Calculated properties

| crystal | space group | system | method | result |
|---|---|---|---|---|
| MnNi₂ (001) surface | I4₁/amd | 5.4 Å film | HSE | calculated band gap 0.00 eV |
| In₂GaAlAs₄ | Amm2 | - | SevenNet-l3i5 (machine-learned potential) | formation energy -0.32 eV per atom |